When orthorhombic Na$_{2}$AgCl$_{3}$ (space group No. 71) (+1% biaxial strain in the (001) plane) is calculated with DFT-r2SCAN, the E$_{strained}$ − E$_{unstrained}$ is 0.697 meV per atom and the mean in-plane stress σ$_{∥}$ (positive = tensile) is 0.510 GPa.

We ran LDA+U on TiO2 (space group Pna21) (+2% uniaxial strain along [010]) and found that its E$_{strained}$ − E$_{unstrained}$ is 0.939 meV per atom and its uniaxial stress σ (positive in tension) is 0.631 GPa.